Q: What does r2SCAN+rVV10 give for BaW3ReN5 (space group P4mm)?
A: The volume is 13.2 Å3/atom.

Task: estimate the r2SCAN+rVV10 result for AgAsSe2 (space group C2/c) (remark: with most of the surface rearranged).
Answer: mean surface energy of the equilibrium morphology 0.43 J/m², dominant facet family's share of the equilibrium crystal shape (ECS) area 29 %, equilibrium morphology flatness 1.02, elongation of the crystal's equilibrium form 1.37, Wulff shape sphericity Ψ 0.93 and nanoparticle formation energy (size 5 nm) -0.058 eV atom⁻¹

Q: What does DFT (r2SCAN) give for cubic Ba₂BiScO₆ (space group Fm3̄m)?
A: The D_calc is 7.04 g/cm^3 and the energy of cohesion is 5.42 eV atom⁻¹.

Task: estimate the r2SCAN+rVV10 result for trigonal EuW₁₈S₃₅ (space group P3m1).
Answer: magnetization M 0.00 μB per atom

Q: What does r2SCAN+D4 give for the (100) surface of BiCu2SbSe2S2 (space group Pmn21)?
A: The surface formation energy is 0.44 J/m².

Q: What does r2SCAN+rVV10 give for CuHTe (space group P213)?
A: The volume is 20.8 Å3/atom.

Q: What does DFT (r2SCAN) give for triclinic Hf₉Ta₇N₂₄ (space group P1̄)?
A: The bulk modulus B0 is 256 GPa.

Q: What does DFT (r2SCAN) give for orthorhombic Rh₂InSn₃ (space group Fmm2)?
A: The magnetization M is 0.00 μB per atom.

Q: What does DFT (r2SCAN) give for trigonal ScZr₁₉Sb₁₂N₃Br (space group P312)?
A: The volume is 20.6 Å3/atom.

Task: estimate the DFT (r2SCAN) result for Hᵢ in hexagonal PdIn (space group P6/mmm).
Answer: Eb of one added H atom -0.60 eV, ΔV on adding one H atom 3.9 Å^3 and change in total magnetization of the cell upon insertion of one H atom 0.00 μ_B

Q: What does DFT (r2SCAN) give for tetragonal Ca₉W₂O₉ (space group P4/nmm)?
A: The D_calc is 5.20 g/cm^3, the decomposition energy ΔEd (compound minus competing phases) is 58 meV atom⁻¹ and the energy of cohesion is 5.85 eV atom⁻¹.

Q: What does the study of a defect (r2SCAN, against HSE06's band edges) give for O vacancy in LaTaO4 (space group Cmc21)?
A: The formation energy of V_O at midgap in the O-poor limit is -1.50 eV.

Q: What does r2SCAN+rVV10 give for BaO (space group P63/mmc)?
A: The modulus of rigidity is 13 GPa and the Young's modulus (Y) is 37 GPa.
As measured, BaO (cubic, Fm-3m) has a shear modulus of 36 GPa (single crystal, 298 K, Hill average from single-crystal moduli).

Q: What does DFT (r2SCAN) give for tetragonal Ac₂InO₂ (space group I4/mmm)?
A: The bulk modulus B0 is 51 GPa.

Q: What does r2SCAN+rVV10 give for tetragonal Ba₉Hg₂Te₉ (space group I4/mmm)?
A: The D_calc is 5.59 g/cm^3, the decomposition energy ΔEd (compound minus competing phases) is 35 meV atom⁻¹ and the energy of cohesion is 4.05 eV atom⁻¹.

Q: What does DFT (r2SCAN) give for monoclinic K₇Zn₄InSe₈ (space group Pm)?
A: The volume is 29.3 Å3/atom.

Q: What does DFT (r2SCAN) give for PbAl2S3 (space group P-3m1)?
A: The volume is 22.7 Å3/atom.

Task: estimate the r2SCAN+U result for HgCrO4 (space group C2/c).
Answer: volume 15.6 Å3/atom

Task: estimate the DFT (r2SCAN) result for trigonal Hg₅Ta₂Te₂S₂ (space group P3̄m1) (remark: the magnetic order is undecided).
Answer: maximum on-site magnetic moment 0.31 μ_B, magnetization 0.06 T, magnitude of the spin polarization at the Fermi level 43 % and energetic preference for ferromagnetism over the lowest-lying alternative ordering 2 meV per magnetic atom

Task: estimate the hybrid DFT (HSE06) result for Ca3HgZn2Al10Te20 (space group P1).
Answer: computed electronic band gap 2.21 eV

Q: What does r2SCAN+rVV10 give for a (101)-oriented surface of orthorhombic TlIn₂F₇ (space group Immm)?
A: The surface formation energy is 0.48 J/m².

Q: What does DFT (r2SCAN) give for Li3TaO4 (space group I-43m)?
A: The D_calc is 5.94 g/cm^3, the decomposition energy ΔEd (compound minus competing phases) is -25 meV atom⁻¹ and the energy of cohesion is 5.70 eV atom⁻¹.

Task: estimate the r2SCAN+rVV10 result for Cd2SF2 (space group P42/nmc).
Answer: volume 17.9 Å3/atom

Task: estimate the DFT (r2SCAN) result for TaWC2 (space group P63/mmc).
Answer: D_calc 14.69 g/cm^3, decomposition energy ΔEd (compound minus competing phases) 228 meV atom⁻¹, energy of cohesion 7.99 eV atom⁻¹ and DOS at the Fermi level 0.32 per eV per atom